SrCa7 [Fm-3m], Na substituting for Sr, 1 in 4 by HSE06 (remark: doubtful: it includes the strain energy of another functional's geometry) → substitution energy E$_{sub}$ 0.16 eV
Sb2Se3 [P21/m], Br substituting for Se (site 3 of 3), 1 in 24 by PBEsol (remark: doubtful) → substitution energy E$_{sub}$ -0.44 eV
AsSe$_3$Y$_4$ [Pm$\bar{3}$m, cubic], lanthanum atom occupying an yttrium lattice site (next to 2 As and 4 Se), 1 in 16 by MACE-MPA-0 (machine-learned potential) → substitution energy E$_{sub}$ -0.16 eV
Cu6TaNbSe8 [I-4m2], P substituting for Se (next to 3 Cu and 1 Ta), 1 in 16 by r2SCAN → substitution energy E$_{sub}$ 1.53 eV
Al2BP2As [P3m1], Pb substituting for Al (site 4 of 4), 1 in 16 by MACE-MPA-0 (machine-learned potential) → substitution energy E$_{sub}$ 2.13 eV
Ca$_2$InNi$_4$Sb$_3$ [C222, orthorhombic], lanthanum atom occupying a calcium lattice site, 1 in 6 by SevenNet-l3i5 (machine-learned potential) → substitution energy E$_{sub}$ -0.98 eV
Ta2NbMoS8 [Pmm2], Te substituting for S (next to 2 Mo and 1 Ta), 1 in 16 by rVV10 → substitution energy E$_{sub}$ 1.17 eV
SrCuAs [P63/mmc], Pb substituting for Cu, 1 in 8 by PET-OMAD-S+D3(BJ) (machine-learned potential) → substitution energy E$_{sub}$ 1.61 eV
Ag$_2$GeMnS$_4$ [I$\bar{4}$, tetragonal], arsenic atom occupying a sulfur lattice site, 1 in 16 by PET-OMat-S (machine-learned potential) → substitution energy E$_{sub}$ 1.26 eV
O$_4$Pb$_3$ [Pbam, orthorhombic], selenium atom occupying an oxygen lattice site (4-fold site), 1 in 16 by r2SCAN → substitution energy E$_{sub}$ 2.19 eV
HfTi5N4O6 [Cm], S substituting for N (site 1 of 4), 1 in 12 by r2SCAN (remark: doubtful) → substitution energy E$_{sub}$ 1.18 eV
PtTe [R$\bar{3}$m, rhombohedral], selenium atom occupying a tellurium lattice site, 1 in 26 by PET-OMat-S (machine-learned potential) (remark: doubtful: it includes the strain energy of another functional's geometry) → substitution energy E$_{sub}$ 0.10 eV
In$_6$Pd$_5$ [C2/m, monoclinic], silver atom occupying a palladium lattice site (site 3 of 3), 1 in 15 by PBEsol (remark: doubtful) → substitution energy E$_{sub}$ 1.03 eV
Cd$_2$S$_3$SeZn$_2$ [Amm2, orthorhombic], phosphorus atom occupying a sulfur lattice site (site 2 of 2), 1 in 12 by PBEsol → substitution energy E$_{sub}$ 2.26 eV
Bi$_2$Ni$_3$Se$_2$ [I2$_1$3, cubic], tellurium atom occupying a selenium lattice site, 1 in 8 by r2SCAN → substitution energy E$_{sub}$ 0.65 eV
In$_3$N$_7$Sc$_4$ [Imm2, orthorhombic], oxygen atom occupying a nitrogen lattice site (site 3 of 7), 1 in 14 by r2SCAN → substitution energy E$_{sub}$ -2.33 eV
BaCa$_4$Mg [P4/mmm, tetragonal], silver atom occupying a magnesium lattice site, 1 in 4 by r2SCAN → substitution energy E$_{sub}$ -0.24 eV
C$_2$GeInMo$_4$ [P$\bar{6}$m2, hexagonal], nitrogen atom occupying a carbon lattice site, 1 in 8 by PET-OMat-S (machine-learned potential) → substitution energy E$_{sub}$ 0.01 eV
Ba$_{11}$Sr$_3$ [C2/m, monoclinic], calcium atom occupying a strontium lattice site (12-fold site), 1 in 6 by PET-OMat-S (machine-learned potential) → substitution energy E$_{sub}$ 0.10 eV
ordered Hf$_2$Ge$_{0.5}$Si$_{0.5}$ [P4/mcc, tetragonal], titanium atom occupying a hafnium lattice site, 1 in 16 by optPBE-vdW (remark: doubtful: it includes the strain energy of another functional's geometry) → substitution energy E$_{sub}$ 0.26 eV
CaMg8 [I4/mmm], Li substituting for Mg (next to 1 Ca and 11 Mg), 1 in 24 by optB86b-vdW (remark: doubtful: it includes the strain energy of another functional's geometry) → substitution energy E$_{sub}$ -0.02 eV
FNPd [P$\bar{1}$, triclinic], oxygen atom occupying a fluorine lattice site, 1 in 12 by PBEsol → substitution energy E$_{sub}$ 1.65 eV
moncheite (PtTe$_2$), indium atom occupying a platinum lattice site, 1 in 9 by HSE06 (remark: doubtful: it relaxed to a cell whose proportions differ from the given one's by over 8%) → substitution energy E$_{sub}$ 1.13 eV
AlLaLi$_2$O$_4$ [I$\bar{4}$2m, tetragonal], cadmium atom occupying a lithium lattice site, 1 in 8 by PBEsol (remark: doubtful) → substitution energy E$_{sub}$ 4.58 eV
MgCN2 [R-3m], Ca substituting for Mg, 1 in 16 by PBEsol → substitution energy E$_{sub}$ -0.79 eV
Hg10SSeTe8 [P1], Bi substituting for Te (site 7 of 8), 1 in 16 by r2SCAN → substitution energy E$_{sub}$ 1.17 eV
L12 Ir$_3$Ti [Pm$\bar{3}$m, cubic], hafnium atom occupying a titanium lattice site, 1 in 8 by r²SCAN+SOC (remark: doubtful: it includes the strain energy of another functional's geometry) → substitution energy E$_{sub}$ -0.12 eV
δ-Al$_3$Ni$_2$, zirconium atom occupying an aluminum lattice site (6-fold site), 1 in 18 by SevenNet-l3i5 (machine-learned potential) → substitution energy E$_{sub}$ 1.31 eV
Cd$_5$MgS$_4$Te$_2$ [P3m1, trigonal], antimony atom occupying a tellurium lattice site (next to 4 Cd), 1 in 8 by r2SCAN → substitution energy E$_{sub}$ 1.46 eV
RuB [P-6m2], Pb substituting for Ru, 1 in 18 by HSE06 → substitution energy E$_{sub}$ 6.53 eV
Br$_4$HK$_5$ [I4/mmm, tetragonal], rubidium atom occupying a potassium lattice site (next to 6 Br), 1 in 15 by SevenNet-l3i5 (machine-learned potential) → substitution energy E$_{sub}$ 0.06 eV
rhombohedral Sb2Te3 [R-3m], Se substituting for Sb, 1 in 14 by optB88-vdW (remark: doubtful: it includes the strain energy of another functional's geometry) → substitution energy E$_{sub}$ 1.19 eV